First-principles data

Compound	Symmetry	Case	observed	Method	Result
Zr₆RuRh	I4/mmm	-	-	r2SCAN+SOC	density of states within about 0.2 eV of the Fermi level 0.926 states/eV per atom
Co₂Pt₅Ni₃	C2/m	+1.6% biaxial strain in the (001) plane	-	PBEsol+SOC	density of states within about 0.2 eV of the Fermi level 1.317 states/eV per atom; largest spin moment on one atom 1.897 μB; largest orbital moment on one atom, in size 0.103 μB
Lu₂CuO₄	I4/mmm	-	-	PBEsol	density of states within about 0.2 eV of the Fermi level 0.095 states/eV per atom
MgZn₂	C2/c	+0.5% biaxial strain in the (001) plane	-	PBEsol	density of states within about 0.2 eV of the Fermi level 0.255 states/eV per atom; energy relative to the unstrained cell -0.114 meV/atom
Hf5C4O	R-3m	on the lattice of Ti5C4O	-	SOGGA	density of states within about 0.2 eV of the Fermi level 0.237 states/eV per atom
BaIrPb	P4/nmm	at 4 GPa	-	PBEsol	density of states within about 0.2 eV of the Fermi level 0.690 states/eV per atom
WCr₄Al	F4̄3m	-	-	HSE06	density of states within about 0.2 eV of the Fermi level 0.381 states/eV per atom
Mg4IrNiIn2	P-6m2	-	-	HSE06	density of states within about 0.2 eV of the Fermi level 0.449 states/eV per atom
ScSnN₂	P4/mmm	-	-	SCAN	density of states within about 0.2 eV of the Fermi level 0.278 states/eV per atom; mean Fermi velocity 7.637 10⁵ m/s
Hf₃PO	Cmcm	on the lattice of Hf3PN	-	HISS	density of states within about 0.2 eV of the Fermi level 0.364 states/eV per atom
Ti	Pm3̄n	-	Ti (P63/mmc): shear modulus 44.8 GPa (polycrystal, annealed); Ti (hcp): Young's modulus 116 GPa (average)	r2SCAN	density of states within about 0.2 eV of the Fermi level 1.442 states/eV per atom; spin polarisation near the Fermi level -31.74 %; shear modulus (Hill average) 10.84 GPa; Young's modulus (Hill average) 31.37 GPa; elastic constant C11 131.5 GPa; elastic constant C12 83.71 GPa
NiAl₂S₄	C2/m	on the lattice of NiCr2S4	-	PBEsol	density of states within about 0.2 eV of the Fermi level 0.418 states/eV per atom
Zr6CuSn	Pm-3	-1% uniaxial strain along [111]	-	r2SCAN	density of states within about 0.2 eV of the Fermi level 0.677 states/eV per atom; energy relative to the unstrained cell 0.824 meV/atom; uniaxial stress, positive in tension -1.219 GPa
BaIrSn	P4/nmm	-	-	AM05	density of states within about 0.2 eV of the Fermi level 0.697 states/eV per atom
HfZrTa₂NbC₅	Imm2	+3% biaxial strain in the (001) plane	-	LAK	density of states within about 0.2 eV of the Fermi level 0.291 states/eV per atom
Hf₄PtPd	P4/mmm	+1.5% biaxial strain in the (001) plane	-	r2SCAN	density of states within about 0.2 eV of the Fermi level 0.512 states/eV per atom; energy relative to the unstrained cell 5.121 meV/atom; mean in-plane stress, positive in tension 2.921 GPa
ZrSi₂	Cmcm	+2% biaxial strain in the (010) plane	-	vdW-DF-cx	density of states within about 0.2 eV of the Fermi level 0.252 states/eV per atom
Sr₂AuSn	Amm2	-	-	r2SCAN	density of states within about 0.2 eV of the Fermi level 0.686 states/eV per atom; mean Fermi velocity 3.391 10⁵ m/s; shear modulus (Hill average) 15.80 GPa; Young's modulus (Hill average) 41.51 GPa; Poisson's ratio (Hill average) 0.313; longitudinal speed of sound in a polycrystal 3.058 km/s
PbSiC₂	R3m	-	-	HSE06	density of states within about 0.2 eV of the Fermi level 0.147 states/eV per atom
Y₂Sn₃	Cmcm	-	-	PBEsol	density of states within about 0.2 eV of the Fermi level 0.559 states/eV per atom
Mn2Fe3Co2	Cm	-	-	HSE06	density of states within about 0.2 eV of the Fermi level 0.275 states/eV per atom; spin polarisation near the Fermi level -31.42 %; largest spin moment on one atom 3.579 μB
PtCoO₂ delafossite	-	+1.12% shear strain between [1-100] and [0001]	-	HSE06	density of states within about 0.2 eV of the Fermi level 0.063 states/eV per atom; energy relative to the unstrained cell 0.362 meV/atom; shear stress 1.017 GPa
Nb₄GaC₂	R3̄m	-1% uniaxial strain along [11-20]	-	PBEsol	density of states within about 0.2 eV of the Fermi level 0.420 states/eV per atom; energy relative to the unstrained cell 1.315 meV/atom; uniaxial stress, positive in tension -2.924 GPa
Sr₂Sn₂Bi	Cmmm	-	-	AM05	density of states within about 0.2 eV of the Fermi level 0.378 states/eV per atom